Cr3C [Pnma], (010) surface, 9.9 Å film / PET-OMat-S (machine-learned potential) / γ_surf 3.23 J m⁻²